Calculated properties

compound, space group, functional, density [g/cm^3], signed distance to the hull of all other phases (positive above) [meV atom⁻¹]
BeZnGe₂As₄, "I4̄, #82", r2SCAN, 5.10, 9